Computed values

## Ta$_{4}$Rh$_{5}$In in P4/mmm, #123
HSE12s results
calculated energy band gap: 0.0 eV